| Formula | Symmetry | Method | Remark | Energy of mixing from InP and InSb in the F-43m structure [meV/atom] |
|---|---|---|---|---|
| cubic ordered InSb$_{0.25}$P$_{0.75}$ | P$\bar{4}$3m, #215 | DFT-HSE06 | doubtful: it includes the strain energy of another functional's geometry | 44.36 |
| tetragonal ordered InSb$_{0.5}$P$_{0.5}$ | P$\bar{4}$m2, #115 | DFT (LDA) | - | 48.56 |